crystal & space group & system & functional & result \\
\hline
ScFe4Al8 & I4/mmm & (101) surface, ending in ScFe2Al2 over Al and, on the other side, ending in Al over Al and Fe2Al2 & r²SCAN & surface energy γ̄ (mean of top and bottom surfaces) 1.91 J m⁻²; azimuthally averaged mean surface stress (tensile > 0) 0.6 N/m \\
Fe3Y2Si5(110) & P4/mnc, no. 128 & outermost layer half a layer of Y, subsurface Si and, on the other side, outermost layer half a layer of Y, subsurface Fe & r²SCAN & surface energy γ̄ (mean of top and bottom surfaces) 1.84 J m⁻²; azimuthally averaged mean surface stress (tensile > 0) 1.4 N/m \\
CoMn2Ge(001) & Imm2, no. 44 & outermost layer MnGe, subsurface MnCo and, on the other side, outermost layer MnCo, subsurface MnGe & r²SCAN & surface energy γ̄ (mean of top and bottom surfaces) 1.42 J m⁻²; azimuthally averaged mean surface stress (tensile > 0) 1.3 N/m \\
GaPdZnO4(110) & C2/m, no. 12 & outermost layer Pd, subsurface Zn and, on the other side, outermost layer Zn, subsurface 4 O & r²SCAN & surface energy γ̄ (mean of top and bottom surfaces) 1.02 J m⁻²; azimuthally averaged mean surface stress (tensile > 0) 0.3 N/m \\
ZnLa5Te4(100) & I4/m, no. 87 & outermost layer Te, subsurface La and, on the other side, outermost layer LaTe, subsurface LaZn & r²SCAN+rVV10 & surface energy γ̄ (mean of top and bottom surfaces) 0.81 J m⁻²; azimuthally averaged mean surface stress (tensile > 0) 0.7 N/m \\
Sc8CO3N3(10-11) & R-3m, no. 166 & outermost layer O2N, subsurface 4 Sc and, on the other side, outermost layer 4 Sc, subsurface CON2 & r²SCAN & surface energy γ̄ (mean of top and bottom surfaces) 2.40 J m⁻²; azimuthally averaged mean surface stress (tensile > 0) -1.4 N/m \\
InCa6O8(110) & Fm-3m, no. 225 & outermost layer 2 O, subsurface 4 Ca and, on the other side, outermost layer Ca2InO4, subsurface 2 O & r²SCAN & surface energy γ̄ (mean of top and bottom surfaces) 1.41 J m⁻²; azimuthally averaged mean surface stress (tensile > 0) 0.7 N/m \\
InSmBa2Se5(041) & Cmc21, no. 36 & outermost layer half a layer of Se, subsurface Se and BaSe and, on the other side, outermost layer half a layer of Se, subsurface 2 Se & r²SCAN+rVV10 & surface energy γ̄ (mean of top and bottom surfaces) 0.70 J m⁻²; azimuthally averaged mean surface stress (tensile > 0) 0.0 N/m \\
VAg3Se2S2(201) & Cmm2, no. 35 & outermost layer Se, subsurface Se and 3 Ag and, on the other side, outermost layer 2 S, subsurface V & r²SCAN+rVV10 & surface energy γ̄ (mean of top and bottom surfaces) 0.58 J m⁻²; azimuthally averaged mean surface stress (tensile > 0) 0.5 N/m \\
ordered CuAlTe0.5S1.5(001) & C2, no. 5 & outermost layer Cu, subsurface Te and, on the other side, outermost layer S, subsurface Al & r²SCAN & surface energy γ̄ (mean of top and bottom surfaces) 0.45 J m⁻²; azimuthally averaged mean surface stress (tensile > 0) 0.5 N/m \\
PuNi3-type Ir3Y(0001) & - & outermost layer Ir, subsurface Y and, on the other side, outermost layer Y, subsurface 3 Ir & r²SCAN & surface energy γ̄ (mean of top and bottom surfaces) 2.18 J m⁻²; azimuthally averaged mean surface stress (tensile > 0) 2.9 N/m \\
Zr2PdAgF11(11-1) & C2/m, no. 12 & outermost layer PdF2, subsurface F and, on the other side, outermost layer F, subsurface F and Zr & r²SCAN & surface energy γ̄ (mean of top and bottom surfaces) 0.43 J m⁻²; azimuthally averaged mean surface stress (tensile > 0) 0.5 N/m \\
WC-type RuB(10-11) & - & outermost layer half a layer of B, subsurface Ru & r²SCAN & surface energy γ̄ (mean of top and bottom surfaces) 3.00 J m⁻²; azimuthally averaged mean surface stress (tensile > 0) 2.8 N/m \\
Ta3Te4(60-1) & C2/m, no. 12 & outermost layer Ta, subsurface half a layer of Te, Ta, half a layer of Te and Ta and, on the other side, outermost layer half a layer of Te, subsurface Ta, half a layer of Te and 2 Te & r²SCAN & surface energy γ̄ (mean of top and bottom surfaces) 0.38 J m⁻²; azimuthally averaged mean surface stress (tensile > 0) 0.0 N/m \\
C14H16N2O8Zn(010) & P-1, no. 2 & outermost layer half a layer of H, subsurface 2 H and O and, on the other side, outermost layer half a layer of H, subsurface O and CH & r²SCAN+rVV10 & surface energy γ̄ (mean of top and bottom surfaces) 0.33 J m⁻²; energy of occupied surface states above the valence band maximum 0.33 eV; azimuthally averaged mean surface stress (tensile > 0) 0.8 N/m \\
Sr2LiSi3(001) & Fddd, no. 70 & outermost layer LiSi3, subsurface 2 Sr and, on the other side, outermost layer 2 Sr, subsurface LiSi3 & r²SCAN & surface energy γ̄ (mean of top and bottom surfaces) 1.00 J m⁻²; azimuthally averaged mean surface stress (tensile > 0) -0.1 N/m \\